{"compound": "Tl(0001)/A-type sesquioxide-structured La2O3(0001) interface", "method": "r2SCAN+rVV10", "spacing [Å]": 2.86}
{"compound": "In0.1875Al0.125Ga0.6875As/In0.125Al0.875As0.8125P0.1875 on GaAs(001)", "method": "HSE06 with spin–orbit coupling", "electron barrier from the first layer into the second [eV]": 0.179, "hole barrier from the first layer into the second [eV]": 0.518, "calculated first layer's gap [eV]": 1.23, "calculated second layer's gap [eV]": 1.93}
{"compound": "I4/mmm Mn2Au(001) on P42/mnm IrO2(110)", "method": "r2SCAN+rVV10", "work of separation [J/m²]": 4.05, "shortest distance across [Å]": 2.02, "contact potential [eV]": -2.24}
{"compound": "Mo2GaC(10-10) (P6_3/mmc)/ZnSnAs2(101) (I-42d) junction", "method": "r2SCAN+rVV10", "shortest distance across [Å]": 2.28, "interface dipole [eV]": -0.269}
{"compound": "F-43m GaAs(110) on Pmc21 AlGaN2(100) [wurtzite (11-20)]", "method": "r2SCAN+rVV10", "work of separation [J/m²]": 1.16, "shortest distance across [Å]": 1.93, "interface dipole [eV]": 0.0521}
{"compound": "Dy(10-10) (P6_3/mmc)/GeSe(001) (Pnma) junction, fit 2", "method": "r2SCAN+rVV10", "remark": "this method failed a lab check: work of separation", "work of separation [J/m²]": 2.04}
{"compound": "I4/mmm SrO2(001) on Pm-3m K3AuO(110), fit 2", "method": "r2SCAN+rVV10 with HSE06 band edges", "valence offset (film less substrate) [eV]": -2.84, "conduction offset (film less substrate) [eV]": 0.457}
{"compound": "Cmce Ba5Sb4(100) on Fd-3m Ge(100)", "method": "r2SCAN+rVV10 with HSE06 band edges", "valence offset (film less substrate) [eV]": -0.435, "conduction offset (film less substrate) [eV]": -0.392}
{"compound": "stack of two TiTeSe4 monolayers", "method": "r2SCAN+rVV10", "normal stiffness [GPa/nm]": 52.2, "shear stiffness [GPa/nm]": 16.7, "gap between the layers' outermost nuclei [Å]": 2.94}
{"compound": "Ge0.5Si0.5/Ge heterojunction on Ge(001)", "method": "HSE06 with spin–orbit coupling", "electron barrier from the first layer into the second [eV]": 0.338, "hole barrier from the first layer into the second [eV]": -0.290, "calculated first layer's gap [eV]": 0.668, "calculated second layer's gap [eV]": 0.716}
{"compound": "NiSi2(110)–1L-MoTe2 interface", "method": "r2SCAN+rVV10 with HSE06 band edges", "remark": "this method failed a lab check: a barrier's change between two contacts, against spectra", "electron barrier [eV]": 0.797, "hole barrier [eV]": 0.578}
{"compound": "P-4m2 CdZnTe2(001) [zincblende (100)] on I-42m Cu2HgSiTe4(001)", "method": "r2SCAN+rVV10 with HSE06 band edges", "valence offset (film less substrate) [eV]": 0.202, "conduction offset (film less substrate) [eV]": 1.04}
{"compound": "Nb3Sn(111) (Pm-3n)/Bi2Te2Se(0001) (R-3m) junction", "method": "r2SCAN+rVV10", "shortest distance across [Å]": 2.82, "interface dipole [eV]": -1.16}
{"compound": "Zr6Cu16Al7", "space_group": "Fm-3m", "method": "r2SCAN+rVV10", "work of adhesion to MgO(001) by r2SCAN+rVV10 [J/m²]": 1.47, "wetting ratio with MgO(001) by r2SCAN+rVV10": 0.34}
{"compound": "C2/m TaSb2(001) on Fd-3m Gd2Sn2O7(110)", "method": "r2SCAN+rVV10", "remark": "this method failed a lab check: work of separation", "work of separation [J/m²]": 2.17}
{"compound": "SrTl(111) (Pm-3m)/Zr3O(0001) (R-3c) junction", "method": "r2SCAN+rVV10", "work of separation [J/m²]": 2.30, "shortest distance across [Å]": 3.11, "contact potential [eV]": -0.803}